{"formula": "clean tungsten (110) surface", "case": "reaction MoOF4 → MoF4* + O* at a full inhibitor layer of acetylacetone (enol) (bound by Hacac → C5H7O2* + ½ H2; 2.7 per nm²), less one molecule per cell,, 10 Pa gas pressure, 1.48 nm² cell", "xc": "transition-state theory on optB88-vdW//r2SCAN+rVV10", "remark": "not checked against measurements; its electronic state is in doubt; with estimated vibrations", "Arrhenius activation energy referenced to the adsorbed state at 400 °C [eV]": 0.35, "log10 of the rate constant from the adsorbed state in s⁻¹ at 400 °C": 10.6, "log10 of the backward rate constant (s⁻¹) at 400 °C": 6.2, "decadic logarithm of the reaction probability per incident molecule at 400 °C": 0.0}
{"formula": "gaseous CF3CHCHC(CF3)O", "case": "p = 10 Pa, p(N2) = 100 Pa", "xc": "unimolecular rate theory on ωB97M(2)//PBE0-D3(BJ)", "remark": "the same calculation in ωB97M-V missed its lab check on main-group rates; faster routes may be missing", "log10 of the upper limit to the total single-step unimolecular decomposition rate in s⁻¹ at 100 °C": -26.4, "log10 of the upper limit to the total single-step unimolecular decomposition rate in s⁻¹ at 200 °C": -16.5, "log10 of the upper limit to the total single-step unimolecular decomposition rate in s⁻¹ at 300 °C": -10.0, "log10 of the upper limit to the total single-step unimolecular decomposition rate in s⁻¹ at 400 °C": -5.5, "temperature at which the upper bound on the total single-step unimolecular decomposition rate constant reaches 0.01 s⁻¹ [°C]": 505}
{"formula": "a-InGaZnO4 (cooling rate 3 K/ps)", "case": "Zn atom (with a share of the trapped electrons; neighbours O at 1.95, 1.99 and 2.04 Å; nearest metal Zn at 2.47 Å; 1.82 Å from the defect) at an O vacancy (charge 0; the missing O was bonded to 1 Ga and 3 Zn; nearest metals Ga at 1.6 Å, Zn at 1.8 Å, Zn at 1.8 Å, Zn at 3.1 Å and Ga at 3.4 Å)", "xc": "r2SCAN ΔSCF", "remark": "not checked against measurements; a learned potential made the glass", "Zn 2p XPS binding energy shift vs. the mean over Zn atoms in the defect-free film [eV]": 0.13}
{"formula": "H at the Ir Σ11 (113) symmetric tilt GB with [1-10] tilt axis (fcc)", "case": "solute concentration at the boundary of 1 atom/0.86 nm²", "xc": "r2SCAN", "remark": "only its sign was checked against measurements", "solute-induced change in the work of separation per solute atom in the Rice-Wang model, lowest-energy site on either fracture surface (negative = embrittling) [eV]": -1.45, "change in work of separation per unit area (solute at its most stable site on either fracture surface) [J m-2]": -0.27}
{"formula": "TiCl4 adsorbed on fluorinated bixbyite Y2O3(111), with 3.1 bridging F per nm²", "case": "coverage 0.52 per nm², intact", "xc": "HSE06-D3//r2SCAN+rVV10", "remark": "not checked against measurements; partly dissociated, with a bond stretched by over 18%; a bond of the surface opens", "energy of adsorption, negative when adsorption is favorable [eV]": -3.08}
{"formula": "HfZrO4", "sg": "Pc", "case": "Mg(Hf)-H(i) pair, polar orthorhombic phase, Hf and Zr in alternate (001) planes, charge -1, C1 symmetry, atom: the defect's H, with 1 O and 1 Zr as neighbours", "xc": "r2SCAN", "highest single-atom vibrational wavenumber with all other atoms frozen [cm-1]": 3536, "second-highest vibrational wavenumber from the single-atom partial Hessian (all other atoms frozen) [cm-1]": 870, "lowest principal Einstein frequency of the atom with the rest of the lattice held fixed [cm-1]": 667}
{"formula": "Hf0.5Zr0.5O2 with the monoclinic P21/c structure and dual cation substitution by La (12.5%) and W (6.25%)", "case": "zero stress, one Hf13Zr13La4W2O64 special quasirandom structure (SQS)", "xc": "r2SCAN+rVV10", "remark": "not checked against measurements; the monoclinic phase is strongly distorted", "polycrystalline bulk modulus in the Hill approximation [GPa]": 160, "GH [GPa]": 63}
{"formula": "Al(CH3)Cl2 adsorbed on Al-terminated Al3Ta(110)", "xc": "optB88-vdW//rev-vdW-DF2", "remark": "the same calculation in rev-vdW-DF2 missed its lab check on binding energies", "adsorption free energy in the harmonic approximation at 200 °C and 10 Pa [eV]": -0.69, "adsorption free energy in the harmonic approximation at 300 °C and 10 Pa [eV]": -0.43, "adsorption free energy in the harmonic approximation at 400 °C and 10 Pa [eV]": -0.17}
{"formula": "bare Co(0001) substrate", "case": "ordered monolayer of the thiol C8H18S (R-SH → RS* + ½ H2, R = octyl)", "xc": "optB88-vdW on rev-vdW-DF2 geometries", "remark": "not checked against measurements; a small difference, which magnifies errors", "incremental reaction energy per added molecule (3.81 → 4.76 nm⁻², negative if exothermic) [eV]": -2.6, "incremental reaction energy per added molecule (4.76 → 5.44 nm⁻², negative if exothermic) [eV]": -2.8}
{"formula": "gaseous Al(OSiF(OSiH3)2)(CH3)2", "xc": "ωB97X-D3(BJ)", "electric dipole magnitude [D]": 2.79}
{"formula": "CH2C(O)CO/Cu(111)", "xc": "rev-vdW-DF2", "minimum bond length from adsorbed-species carbon to surface copper [Å]": 1.98, "minimum bond length from adsorbed-species oxygen to surface copper [Å]": 2.02, "r(C–H) within the adsorbate [Å]": 1.09, "longest C–C bond in the adsorbed species [Å]": 1.55, "longest C-O bond length in the adsorbate [Å]": 1.28}
{"formula": "amorphous multicomponent oxide with In, Ga and Zn cations in a mole ratio of 1:4:1", "case": "O atom (bonded to 1 In and 2 Ga at 1.87 to 2.39 Å), undefected host, quenched structure no. 1", "xc": "r2SCAN with semicore states", "remark": "such values missed their lab check; a learned potential made the glass", "electric quadrupole coupling constant C_Q of the O-17 nucleus [MHz]": 4.83}
{"formula": "Ti-doped polar orthorhombic ZrO2 (Pca2₁) with Ti on 6.25% of cation sites", "case": "Zr30Ti2O64 SQS (one configuration), (001) film, in-plane strain -1% biaxial, single domain, long axis labelled 1, polarization axis labelled 3 with its sense taken from the fluorite parent", "xc": "LDA", "remark": "not checked against measurements", "elastic stiffness coefficient c11 (Voigt notation) [GPa]": 425, "elastic stiffness coefficient c22 (Voigt notation) [GPa]": 395, "elastic stiffness coefficient c33 (Voigt notation) [GPa]": 388, "elastic stiffness coefficient c23 (Voigt notation) [GPa]": 139, "elastic stiffness coefficient c13 (Voigt notation) [GPa]": 134, "elastic stiffness coefficient c12 (Voigt notation) [GPa]": 183}
{"formula": "HfAg", "sg": "P4/nmm", "case": "r²SCAN geometry", "xc": "HSE06", "vF (Fermi-surface average) [×10⁵ m/s]": 6.23}
{"formula": "Mn at the Σ5 (210)[001] symmetric tilt grain boundary in fcc Rh", "case": "substituting for Rh, 1.24 solute atoms per nm²", "xc": "r2SCAN", "minimum Mn-Rh distance [Å]": 2.78, "Bader charge of the Mn solute [e]": 0.91, "change in grain boundary normal expansion with respect to the clean boundary [Å]": 0.01, "magnetic moment at the Mn solute site [μ_B]": 4.05}
{"formula": "CH3CH adsorbed on Si-terminated IrSi(011) (axes b < a < c)", "xc": "RPBE//rev-vdW-DF2", "remark": "the same calculation in rev-vdW-DF2 missed its lab check", "ΔE_form (ref. CH4(g) and H2(g)) [eV]": 1.96}
{"formula": "TiSi2", "sg": "Fddd", "case": "helium interstitial migration, slowest direction [010], axes chosen so that a < b < c", "xc": "RPBE + harmonic transition-state theory on rescaled r2SCAN geometries and vibrations", "remark": "not checked against measurements; most of the impurity would be trapped at vacancies, so a measured diffusivity would be lower", "log₁₀ D (D in m²/s) at 100 °C": -9.5, "log₁₀ D (D in m²/s) at 400 °C": -8.3, "log₁₀ D (D in m²/s) at 800 °C": -7.8, "Arrhenius activation energy Ea of diffusion at 400 °C [eV]": 0.19, "log10 of the diffusion pre-exponential factor D0 (m²/s) at 400 °C": -6.9}
{"formula": "polar orthorhombic (Pca21) HfO2 with Al on 12.5% of the cation sites and compensating vacancies on 3.12% of the O sites, with the dopants clustered on neighbouring sites", "case": "stress-free, Hf28Al4O62 cell, uniform polarization reversal with oxygen crossing the cation planes, through Pbcm", "xc": "HSE06 on r2SCAN+rVV10 geometries", "remark": "not checked against measurements", "ΔEsw (switching barrier) [meV per formula unit]": 201.9}
{"formula": "gas-phase dissociation Si(OMe)3(OEt)⁺ → Si(OMe)3 + OEt⁺ (rearranged)", "xc": "ωB97M-V//ωB97X-D3(BJ)", "remark": "not checked against measurements", "dissociation energy D_0 [eV]": 2.16}
{"formula": "monoclinic HfO2", "sg": "P21/c", "case": "C on O's site next to Mg on Hf's site, charge +2, on the O site with 3 Hf at 2.04 to 2.14 Å", "xc": "r2SCAN", "remark": "such values missed their lab check", "initial-state chemical shift of the oxygen 1s binding energy for one atom 3.2 Å from the centre of the defect, referenced to the perfect lattice [eV]": 0.37, "initial-state chemical shift of the oxygen 1s binding energy for one atom 3.3 Å from the centre of the defect, referenced to the perfect lattice [eV]": 0.03, "initial-state chemical shift of the oxygen 1s binding energy, referenced to the perfect host, for the atom with the 3rd highest value among 3 distinct kinds located 3.5 Å from the centre of the defect [eV]": 0.34, "O 1s BE(defective) − BE(pristine), initial state only, single atom, 2nd highest value of 3 kinds of site at 3.5 Å from the defect centre [eV]": 0.43, "initial-state O 1s ΔBE referenced to the defect-free host (1 atom, distance to defect center 3.5 Å, algebraic maximum over 3 nonequivalent sites at that distance) [eV]": 0.54, "initial-state chemical shift of the oxygen 1s binding energy for one atom 4.0 Å from the centre of the defect, referenced to the perfect lattice [eV]": 0.70}
{"formula": "bilayer van der Waals heterostructure of HfS2 on GaS with parallel AbbA BcA stacking", "case": "registry given bottom first, anions in caps, strained to a shared lattice constant a", "xc": "rev-vdW-DF2", "remark": "not checked against measurements", "VBM relative to the vacuum level above [eV]": -6.334, "E_CBM − E_vac (top side) [eV]": -5.367}
{"formula": "polar o-Hf0.5Zr0.5O2 with 6.25% of the cations replaced by Sc and 1.56% of the O sites left vacant as compensation", "case": "ε = -1% (biaxial), (111) film, Hf15Zr15Sc2O63 SQS supercell, uniform P reversal along the tetragonal-mediated path", "xc": "HSE06 on r2SCAN+rVV10 geometries", "remark": "not checked against measurements", "ΔEsw (switching barrier) [meV per formula unit]": 41.4}
{"formula": "the aqueous cleavage of the Ge-H bond of GeH(SiH3)(OH)-H (a cluster model of SiGe) by OH⁻", "case": "3 further explicit waters, etchant at 1 mol/L, associative path", "xc": "DLPNO-CCSD(T)/CBS//B3LYP-D4 plus ωB97M-V/SMD solvation", "remark": "this method missed its lab check; no saddle was found, so a constrained structure stands in for it", "ΔG(isolated reactants → transition state 2) for cleavage of the Ge–H bond at 25 °C [kJ mol⁻¹]": 112.8}
{"formula": "AlMe2Cl adsorbed on Pt(111), with a quarter layer of O in fcc hollows (2×2)", "case": "undissociated, 0.94 molecules/nm²", "xc": "vdW-DF2", "remark": "not checked against measurements; counts from the monomer, though the vapour can be largely dimers; at best metastable, as a reacted form is lower in r2SCAN+rVV10", "energy of adsorption, negative when adsorption is favorable [eV]": -1.39}
{"formula": "gas-phase dissociation SiMe3(NCO) → SiMe3 + NCO", "xc": "PBE0-D3(BJ)//ωB97X-D3(BJ)", "remark": "not checked against measurements", "bond dissociation energy at 0 K [eV]": 5.24}
{"formula": "amorphous multicomponent oxide with In, Ga and Zn cations in a mole ratio of 2:3:1", "case": "Ga atom (bonded to 5 O; 2.99 Å from the defect) at interstitial H (charge -1; as H on metal; nearest metals Ga at 1.6 Å, Zn at 1.7 Å, Ga at 2.5 Å, Ga at 3.0 Å and In at 3.0 Å)", "xc": "r2SCAN", "remark": "such values missed their lab check; a learned potential made the glass; usually not the lowest form at this charge; includes a lasting rearrangement of the glass", "⁷¹Ga C_Q [MHz]": -8.8, "electric field gradient asymmetry parameter": 0.59}
{"formula": "SiF2N(CH3)2* decomposition to N(CH3)2* + SiF2* on an Si-terminated MnP-type RhSi(011) slab with axes labelled so that b < a < c", "xc": "rev-vdW-DF2", "N-Si bond length in the transition state (breaking bond) [Å]": 2.78, "rigid-slab imaginary frequency at the first-order saddle point, given as a positive number [cm-1]": 97, "net Bader charge on the adsorbate in the activated complex [e]": -0.30, "ΔE_ZPE‡ for the forward reaction [eV]": -0.05}
{"formula": "gas-phase dissociative electron attachment e⁻ + SiHEt3 → SiEt3⁻ + H", "xc": "CCSD(T)//ωB97X-D3(BJ)", "remark": "not checked against measurements", "0 K thermochemical threshold energy [eV]": 2.94}
{"formula": "hydroxylated α-cristobalite SiO2(101) (single silanols, 4.9 OH/nm²)", "case": "band of the wag of NH2 bonded to Mo (mixed with the Mo-N stretch of NH2 bonded to Mo; one mode per cell) at the reacting site after the step O-MoCl4* + NH3 → O-MoCl3(NH2)* + HCl (earlier: MoCl5 binds at O-H and loses Cl as HCl), A_cell = 1.6 nm²", "xc": "PBEsol", "remark": "such values missed their lab check in r2SCAN+rVV10; the product may have lower forms; less sure, as it couples to atoms that were held", "ω_harm [cm-1]": 701}
{"formula": "gas-phase ion-pair formation e⁻ + InH3(OMe2) → InH2(OMe2)⁺ + H⁻ + e⁻", "xc": "B2GP-PLYP-D3(BJ)//ωB97X-D3(BJ)", "remark": "not checked against measurements", "0 K thermochemical threshold energy [eV]": 8.03}
{"formula": "interstitial-type O defect near the boundary of a SiO2 layer on Si3N4", "case": "amorphous Si3N4 layer, 2.4 Å away from interface 1, bonded to 2 silicon atom(s) when the charge is 0 and 2 when it is -2", "xc": "HSE06", "remark": "one site in one model", "total spin magnetization in charge state 0 [μ_B]": 0.00, "minimum bond length at the O atom (O–Si bond), charge state 0 [Å]": 1.622, "IAO atomic charge of O for the defect in charge state 0 [e]": -0.91}
{"formula": "Cl⁻ production by DEA to gas-phase SnCl3(OSiH3) with SnCl2(OSiH3) as the neutral fragment", "xc": "r2SCAN-D4//ωB97X-D3(BJ)", "remark": "not checked against measurements", "0 K thermochemical threshold energy [eV]": -0.06}